Within r2SCAN, orthorhombic PbV2O6 (Pmma) is found to have a mean atomic volume of 11.9 A^3/atom.